Calculated properties

Calculations on Mn3 S2 Te2 Zn1 (space group Pm) (+3.6% shear strain between [001] and [010]) with BLYP+U yield a maximum local spin moment of 4.556 μB.

With M08-SO, we obtain for Co1 I6 Sn2 (space group C2/m) (on the lattice of CoPb2I6) a maximum local spin moment of 2.674 μB.

With r2SCAN meta-GGA, we obtain for I6 Mn1 Pb2 (space group P$\bar{3}$1m) a maximum local spin moment of 4.481 μB.

With r2SCAN meta-GGA, we obtain for Na2LiCe3S6 (space group C2/m) a maximum local spin moment of 0.991 μB and an E$_{mix}$ (ref. NaCeS$_2$ and LiCeS$_2$, both R$\bar{3}$m) of 5.905 meV atom⁻¹.

With LDA+U, we obtain for Ca2 F2 Fe1 O2 (space group I4/mmm) a maximum local spin moment of 3.583 μB.

With HSE06 hybrid DFT, we obtain for Ti3Te4 (space group R-3m) a maximum local spin moment of 1.555 μB.

Calculations on Cr1 Nb1 O6 Sr2 (space group C2/m) (at 4 GPa) with DFT (PBEsol) (remark: not the ground state) yield a maximum local spin moment of 2.316 μB.

Calculations on Al1 Cr2 Ga1 S6 (space group Cm) with PBEsol+SOC yield a maximum local spin moment of 2.881 μB and a max. abs. orbital moment on a single atom of 0.022 μB.

Calculations on caesium hexafluoroosmate(V) (space group R$\bar{3}$m) (+2.4% shear strain between [1-100] and [11-20]) with HSE12s yield a maximum local spin moment of 1.772 μB, a strain energy E$_s$ of 0.247 meV atom⁻¹ and a shearing stress (τ) of 0.170 GPa.

Calculations on F6 Fe1 Li1 (space group R$\bar{3}$) (+3.6% shear strain between [0001] and [11-20]) with DFT (PBEsol) yield a maximum local spin moment of 2.217 μB, a strain energy E$_s$ of 0.832 meV atom⁻¹ and a shearing stress (τ) of 0.623 GPa.

Calculations on manganese(II) metasilicate (space group R$\bar{3}$) (+1.6% biaxial strain in the (0001) plane) with PBEsol+U yield a maximum local spin moment of 4.609 μB.

With AM05+U, we obtain for Al1 O4 V1 Zn1 (space group Imma) a maximum local spin moment of 1.918 μB.

With LC-ωPBE, we obtain for Eu2 Fe1 H6 (space group Fm$\bar{3}$m) (+0.5% biaxial strain in the (001) plane) a maximum local spin moment of 6.859 μB, a strain energy E$_s$ of 0.208 meV atom⁻¹ and a half-trace of the in-plane stress tensor (compression negative) of 0.736 GPa.

With AM05, we obtain for Ba2 Fe1 La1 O6 (space group Fm$\bar{3}$m) (on the lattice of Ba2ScFeO6) a maximum local spin moment of 2.251 μB.

With DFT (PBEsol), we obtain for barium iron tantalate (space group Fm$\bar{3}$m) (remark: not the ground state) a maximum local spin moment of 3.910 μB.

Calculations on Ca2AlCoO5 (space group P1) with r2SCAN meta-GGA (remark: not the ground state) yield a maximum local spin moment of 2.808 μB and an E$_{mix}$ (ref. Ca$_2$Al$_2$O$_5$ and Ca$_2$Co$_2$O$_5$, both Ima2) of 13.21 meV atom⁻¹.

With r2SCAN meta-GGA, we obtain for Y3MoO6 (space group R-3) a maximum local spin moment of 2.453 μB.

With PBEsol+SOC, we obtain for F6 Li1 Ru1 (space group P312) a maximum local spin moment of 2.041 μB and a max. abs. orbital moment on a single atom of 0.040 μB.

With DFT-LDA, we obtain for F6 Ni1 Sn1 (space group R$\bar{3}$) (-2% uniaxial strain along [0001]) a maximum local spin moment of 1.676 μB, a strain energy E$_s$ of 0.943 meV atom⁻¹ and a uniaxial stress σ (positive in tension) of -1.227 GPa.

Calculations on Cu2 Mn1 Se1 Sn1 Te3 (space group Cm) with HSE06 hybrid DFT yield a maximum local spin moment of 4.551 μB.

Calculations on NiRhF6 (space group R-3) (+1.2% biaxial strain in the (0001) plane) with r2SCAN meta-GGA yield a maximum local spin moment of 1.804 μB, a strain energy E$_s$ of 0.544 meV atom⁻¹ and a half-trace of the in-plane stress tensor (compression negative) of 0.615 GPa.

With rev-vdW-DF2+U, we obtain for Cr2 Ga1 In1 O6 (space group Pm) a maximum local spin moment of 2.930 μB.

With PBEsol+SOC, we obtain for Co1 F6 Pt1 (space group R$\bar{3}$) a maximum local spin moment of 2.646 μB and a max. abs. orbital moment on a single atom of 0.124 μB.

Calculations on Ca1 Cu1 F4 (space group P2$_1$/c) with MVS yield a maximum local spin moment of 0.785 μB.